Calculated properties

When Pt in place of W at the interface of WSi2(110) on Si(001) (1.12×10¹⁴ per cm²) is calculated with r2SCAN (remark: another sort of site lies lower; an idealized interface; this method failed its lab check), the electron barrier is 0.62 eV and the hole barrier is 0.16 eV.
When a ScNi2Ga contact to β-Ga2O3(100) is calculated with r2SCAN with HSE06 band edges (remark: this method failed its lab check), the electron barrier is -0.01 eV and the hole barrier is 4.20 eV.
We ran r2SCAN+rVV10 with HSE06 band edges on monolayer ZrSe2 on Al(111) (remark: this method failed a lab check: a barrier's change between two contacts, against spectra) and found that its electron barrier is 0.24 eV and its hole barrier is 0.803 eV.
When a Hf5Si3 contact to Si(111), with interfacial Ge is calculated with r2SCAN with HSE06 band edges (remark: this method failed its lab check), the electron barrier is 0.43 eV and the hole barrier is 0.68 eV.
We ran r2SCAN with HSE06 band edges on a V3Pt contact to AlP(110) (remark: this method failed its lab check) and found that its electron barrier is 1.07 eV and its hole barrier is 1.19 eV.
We ran r2SCAN with HSE06 band edges on Au3In on Si(110) (remark: this method failed its lab check) and found that its electron barrier is 0.70 eV and its hole barrier is 0.42 eV.
When Ta2C(0001) [P-3m1] on a GdAlO3(110) [Pnma] substrate is calculated with r2SCAN+rVV10 with HSE06 band edges (remark: this method failed a lab check: a barrier's change between two metals on one substrate; 4f levels left out), the electron barrier is 2.50 eV and the hole barrier is 4.33 eV.
When Ru(10-10) [P6_3/mmc] on a CuBS2(110) [I-42d] substrate is calculated with r2SCAN+rVV10 with HSE06 band edges (remark: this method failed a lab check: a barrier's change between two metals on one substrate), the electron barrier is 1.28 eV and the hole barrier is 1.46 eV.
When a Ni2In3 contact to AlAs(001) is calculated with r2SCAN with HSE06 band edges (remark: this method failed its lab check), the electron barrier is 0.98 eV and the hole barrier is 1.02 eV.
We ran r2SCAN+rVV10 with HSE06 band edges on LaRh(001) [Cmcm] on a PtGeSe(010) [Pca2_1] substrate (remark: this method failed a lab check: a barrier's change between two metals on one substrate) and found that its electron barrier is 0.16 eV and its hole barrier is 0.73 eV.
We ran r2SCAN with HSE06 band edges on WSi2 on Si(111), with segregated Ag (remark: this method failed its lab check) and found that its electron barrier is 0.79 eV and its hole barrier is 0.32 eV.
We ran r2SCAN with HSE06 band edges on a Ni2B contact to ZnO(0001) (remark: this method failed its lab check) and found that its electron barrier is -1.17 eV and its hole barrier is 3.67 eV.
When Cd(0001) on Si3N4(10−10) (β-silicon nitride structure) is calculated with r2SCAN+rVV10 with HSE06 band edges, the electron barrier is 3.94 eV.
We ran r2SCAN+rVV10 with HSE06 band edges on Pd(100) [Fm-3m] on a SrGd2O4(001) [Pnma] substrate (remark: this method failed a lab check: a barrier's change between two metals on one substrate; 4f levels left out) and found that its electron barrier is 2.68 eV and its hole barrier is 2.41 eV.
We ran r2SCAN+rVV10 with HSE06 band edges on W(110) bonded to SrO(001) and found that its electron barrier is 1.57 eV.
We ran r2SCAN+rVV10 with HSE06 band edges on Pt(001) bonded to CaF2(111) and found that its electron barrier is 4.79 eV.
When Mo2C(010) [Pbcn] on an Ag4SiO4(110) [P4_2/n] substrate is calculated with r2SCAN+rVV10 with HSE06 band edges (remark: this method failed a lab check: a barrier's change between two metals on one substrate), the electron barrier is 0.50 eV and the hole barrier is 1.30 eV.
When Pm-3m HfRu(110) on Fddd Sc2Se3(001) is calculated with r2SCAN+rVV10 with HSE06 band edges (remark: this method failed a lab check: a barrier's change between two metals on one substrate), the electron barrier is 0.21 eV and the hole barrier is 1.04 eV.
When Ag(111) bonded to Mg-terminated KMgF3(001) is calculated with r2SCAN+rVV10 with HSE06 band edges, the electron barrier is 4.78 eV.
When an YGe contact to β-Ga2O3(100) is calculated with r2SCAN with HSE06 band edges (remark: this method failed its lab check), the electron barrier is -0.21 eV and the hole barrier is 4.39 eV.
We ran r2SCAN+rVV10 with HSE06 band edges on Sm(0001) [P6_3/mmc] on a GeTe(11-20) [R3m] substrate (remark: this method failed a lab check: a barrier's change between two metals on one substrate; 4f levels left out) and found that its electron barrier is 0.35 eV.
When RhSi(110) [P2_13] on a ZnCl2(010) [Pna2_1] substrate is calculated with r2SCAN+rVV10 with HSE06 band edges (remark: this method failed a lab check: a barrier's change between two metals on one substrate), the electron barrier is 2.45 eV and the hole barrier is 3.11 eV.
When a NiAs2 contact to c-BN(110) is calculated with r2SCAN with HSE06 band edges (remark: this method failed its lab check), the electron barrier is 3.41 eV and the hole barrier is 2.37 eV.
When TaO2(110) [P4_2/mnm] on a PbTiO3(100) [Pm-3m] substrate is calculated with r2SCAN+rVV10 with HSE06 band edges (remark: this method failed a lab check: a barrier's change between two metals on one substrate), the electron barrier is 0.07 eV and the hole barrier is 2.64 eV.